First-principles data

crystal & system & method & remark & segregation energy from substitutional solution in the IrAl bulk (negative when the solute is bound) [eV] \\
\hline
Cl-for-Al substitution at the Σ5 (310)[001] symmetric tilt grain boundary in IrAl of CsCl type & substituting for Al 1.3 Å from the boundary plane, one solute atom per 0.85 nm² & r²SCAN & not checked against measurements & -1.34 \\